First-principles data

Al2SbAs (space group #115), point defect H(Sb), ordered phase of the alloy
functional: DD-RSH-CAM
distance from the H atom to its nearest neighbour, Al (charge +2): 1.87 Å
displacement of the H atom from the lattice site (charge +2): 1.22 Å
distance from the H atom to its nearest neighbour, Al (charge 0): 1.85 Å
displacement of the H atom from the lattice site (charge 0): 1.41 Å